r2SCAN+rVV10 gives perovskite CaTiO3 with 2 La for Ca and 1 Ca vacancy in 8 formula units (lowest arrangement found, stress-free, space group Pmm2, pseudocubic axes a ≤ b ≤ c) (remark: not checked against measurements; the perovskite cell's tilts and polarity may come from its cation order; the cell is polar, so this may be a frozen ferroelectric's response; includes local shifts around the defects) an ionic polarization from formal charges of 25.6 μC/cm².
PBEsol gives cubic rocksalt (B1) ZnO with lithium and indium substituting 8.33% and 8.33% of the cations, respectively (stress-free, one quasi-random Zn40Li4In4O48 cell) (remark: the same calculation in r2SCAN+rVV10 missed its lab check) an energy relative to the wurtzite phase of 133.8 meV per formula unit.
r2SCAN-D4//ωB97X-D3(BJ) gives the reactant complex of the gas-phase abstraction Ru(PhEt)(chd) + H → Ru(cyclo[C(CHCH3)CHCHCHCHCH])(chd) + H2 (doublet; PhEt: ethylbenzene, chd: 1,3-cyclohexadiene) (remark: not checked against measurements) an enthalpy at 298 K relative to the separated reactants of -88.6 kJ/mol.
RPBE//rev-vdW-DF2 predicts that the reaction AlCpCl2* → AlCpCl* + Cl* on Al-terminated γ-TiAl(110) (remark: this method puts whole depositions too far uphill) has a reaction energy (each species adsorbed separately) of 0.07 eV.
ωB97M-V/SMD//B3LYP-D4 predicts that the third intermediate in the aqueous cleavage of the Si-Ge bond of SiH(GeH3)2-GeH3 (a cluster model of SiGe) by HF2⁻ (3 further explicit waters, etchant at 1 mol/L, associative path; at this point: with the bond broken and a new group on the center) has an intrinsic atomic orbital charge on the central Si of 0.89 e and an intrinsic atomic orbital charge on the leaving Ge of -0.38 e.
r2SCAN+rVV10 predicts that wurtzite AlN with Mg on 25% of the cation sites and Zr on 25% of the cation sites, with the dopants filling whole columns along c (stress-free, Al24Mg12Zr12N48 cell) has a mean Born effective charge of N (perpendicular to c) of -2.74 e and a mean Born effective charge of N (along c) of -3.00 e.
rev-vdW-DF2//r2SCAN+rVV10 predicts that the etch step (*Si)2(*SiH)Si(OH) + H2O(g) → (*Si)2Si(OH)2 + *SiH2 (H2O breaking the Si-Si dimer bond) on OH,H-co-terminated Si(100)-(2×1), one OH and one H per dimer, with same-side placement of every OH in the row (1.18 nm² cell) (remark: r2SCAN+rVV10 missed its lab check on barriers) has an activation barrier (from the adsorbed state) of 1.42 eV, a transition-state energy (relative to the separated reactants) of 0.80 eV and a reverse barrier of 1.69 eV.
PBE0-D3(BJ) gives the gas-phase reaction EtCpH → cyclo[C(CHCH3)CHCHCHCH] + H2 (EtCpH: 1-ethylcyclopentadiene) (remark: not checked against measurements) a reaction enthalpy at 298 K of 115.0 kJ/mol and a reaction entropy at 298 K and 1 bar of 122 J/(mol K).
r2SCAN+rVV10 gives the reaction O-MoF5* + H2O → O-MoF4(OH)* + HF (co-reactant's ligand exchange; following O-H* + MoF6 → O-MoF5* + HF; the grafted Mo is bonded to one O of the surface) on hydroxylated α-Al2O3(0001), with 15.3 bridging OH per nm² (1.37 nm² cell) (remark: not checked against measurements) an adsorption energy before reaction (negative if bound) of -0.70 eV, a reaction energy (from the separated reactants to the separated products, at the best site found) of 0.17 eV and a reaction energy (from the separated reactants to the adsorbed products, before desorption) of -0.65 eV.
scalar-relativistic ωB97M-V predicts that an isolated pair of neutral C and La atoms (lowest electronic state found, relative to the separate atoms) (remark: not checked against measurements) has an interaction energy (0.15 Å apart) of 10992.0 eV, an interaction energy (0.2 Å apart) of 6299.5 eV, an interaction energy (0.25 Å apart) of 3881.7 eV, an interaction energy (0.3 Å apart) of 2554.5 eV, an interaction energy (0.35 Å apart) of 1776.3 eV and an interaction energy (0.4 Å apart) of 1277.3 eV.
r2SCAN with HSE06 band edges gives Cu on Si's site in GeSi3 (space group P-4m2) (an ordered alloy, on the 2g site with 2 Si + 2 Ge neighbours at a mean 2.38 Å, in the growth that favours it most, with chemical potentials relative to the elements of -0.1 eV for Cu and 0 eV for Si) (remark: not checked against measurements) a formation energy with Fermi level at valence band top (charge 0) of 2.54 eV, a formation energy with Fermi level at valence band top (charge -1) of 2.86 eV, a formation energy with Fermi level at valence band top (charge -2) of 3.74 eV and a formation energy with Fermi level in mid gap of 2.40 eV.
a collision-limit estimate on PBE0-D3(BJ) gives the gas-phase reaction [GaH2(OtBu)]2 → 2 GaH2(OtBu) (remark: not checked against measurements) a log10 of an upper bound on the high-pressure rate constant in s⁻¹ (200 °C) of -0.9, a log10 of an upper bound on the high-pressure rate constant in s⁻¹ (300 °C) of 2.9 and a log10 of an upper bound on the high-pressure rate constant in s⁻¹ (400 °C) of 5.5.